NiPtAs4 [P21/c] by PET-OMat-S (machine-learned potential) -> volume 17 Å³/atom